Simulation summary

We ran r²SCAN+rVV10 with HSE06 band edges on I4/mmm WSi2(001) on P4/nmm WO3(001) (remark: this method failed a lab check: a barrier's change between two metals on one substrate) and found that its Φ$_{Bn}$ is -0.591 eV and its Φ$_{Bp}$ is 2.26 eV.
We ran r²SCAN+rVV10 with HSE06 band edges on Fm$\bar{3}$m silver (111)/F$\bar{4}$3m zinc sulfide (111)A (remark: this method failed a lab check: a barrier's change between two metals on one substrate) and found that its Φ$_{Bn}$ is 1.49 eV and its Φ$_{Bp}$ is 1.92 eV. Experiment gives Ag on ZnS a Schottky barrier for electrons of 1.65 eV (300 K).
We ran r²SCAN+rVV10 with HSE06 band edges on Fm$\bar{3}$m palladium (110)/Pbcn bismuth vanadate (010) (remark: this method failed a lab check: a barrier's change between two metals on one substrate) and found that its Φ$_{Bn}$ is 0.905 eV and its Φ$_{Bp}$ is 2.64 eV.
When P-6m2 MoP(10-10) on P42/mnm ZnF2(110) is calculated with r²SCAN+rVV10 with HSE06 band edges (remark: this method failed a lab check: a barrier's change between two metals on one substrate), the Φ$_{Bn}$ is 1.44 eV and the Φ$_{Bp}$ is 4.72 eV.
When Fm$\bar{3}$m gold (111)/Pna2$_{1}$ cadmium diphosphide (100), fit 2 is calculated with r²SCAN+rVV10 with HSE06 band edges (remark: this method failed a lab check: a barrier's change between two metals on one substrate), the Φ$_{Bn}$ is 1.31 eV and the Φ$_{Bp}$ is 0.806 eV. Experimentally, Au on CdP2 has a Schottky barrier for electrons of 1.17 eV (single crystal, 2e+16 carriers per cm³, n-type, metal deposited in vacuum, cleaved surface).
We ran r²SCAN+rVV10 with HSE06 band edges on Cmcm ScSi(010) on P21/m PbTi3O7(100) (remark: this method failed a lab check: a barrier's change between two metals on one substrate) and found that its Φ$_{Bn}$ is 0.420 eV and its Φ$_{Bp}$ is 2.87 eV.
We ran r²SCAN+rVV10 with HSE06 band edges on gallium telluride monolayer supported on lead (111) (remark: this method failed a lab check: a barrier's change between two contacts, against spectra) and found that its Φ$_{Bn}$ is 0.430 eV and its Φ$_{Bp}$ is 1.69 eV.
When Pmmn Ag$_{3}$Sn (100)/F$\bar{4}$3m boron arsenide (111)A, fit 2 is calculated with r²SCAN+rVV10 with HSE06 band edges (remark: this method failed a lab check: a barrier's change between two metals on one substrate), the Φ$_{Bn}$ is 1.30 eV and the Φ$_{Bp}$ is 0.452 eV.
We ran r²SCAN+rVV10 with HSE06 band edges on P-6m2 WC(11-20) on P212121 As2O5(110), fit 4 (remark: this method failed a lab check: a barrier's change between two metals on one substrate) and found that its Φ$_{Bn}$ is 0.140 eV and its Φ$_{Bp}$ is 3.65 eV.
When P4$_{2}$/mnm ruthenium dioxide (110)/Pm$\bar{3}$m strontium titanate (100), fit 2 is calculated with r²SCAN+rVV10 with HSE06 band edges (remark: this method failed a lab check: a barrier's change between two metals on one substrate), the Φ$_{Bn}$ is 1.48 eV and the Φ$_{Bp}$ is 1.85 eV.
We ran r²SCAN+rVV10 with HSE06 band edges on R$\bar{3}$m PdCoO$_{2}$ (01$\bar{1}$2)/F$\bar{4}$3m ScNiSb (110) (remark: this method failed a lab check: a barrier's change between two metals on one substrate) and found that its Φ$_{Bn}$ is 0.387 eV and its Φ$_{Bp}$ is -0.0268 eV.
We ran r²SCAN+rVV10 with HSE06 band edges on Pt(111) on Sr-ended SrZrO3(101) (orthorhombic perovskite structure) and found that its Φ$_{Bn}$ is 2.51 eV.
We ran r²SCAN with HSE06 band edges on the molybdenum/silicon (100) interface and found that its Φ$_{Bn}$ is 0.436 eV and its Φ$_{Bp}$ is 0.683 eV. In the lab, Mo on Si shows a Schottky barrier for electrons of 0.67 eV (lightly doped n-type, diode saturation current) and a Schottky barrier for holes of 0.42 eV (p-type).
When Cmcm HfGe2(001) on C2/c Nb2O5(100) is calculated with r²SCAN+rVV10 with HSE06 band edges (remark: this method failed a lab check: a barrier's change between two metals on one substrate), the Φ$_{Bn}$ is 0.211 eV and the Φ$_{Bp}$ is 3.90 eV.
When germanium selenide monolayer supported on aluminum (100) is calculated with r²SCAN+rVV10 with HSE06 band edges (remark: this method failed a lab check: a barrier's change between two contacts, against spectra), the Φ$_{Bn}$ is 0.784 eV and the Φ$_{Bp}$ is 1.09 eV.
We ran r²SCAN with HSE06 band edges on Ti on InP(001) (remark: this method failed a lab check: a barrier's change between two contacts on one III–V crystal; this method failed a lab check: a barrier's change between two nitrides or other such compounds on Si or Ge) and found that its Φ$_{Bn}$ is 0.163 eV and its Φ$_{Bp}$ is 1.17 eV. In the lab, Ti on InP shows a Schottky barrier for electrons of 0.48 eV (n-type; same value quoted for several metals, Schottky diodes) and a Schottky barrier for holes of 0.74 eV (p-type).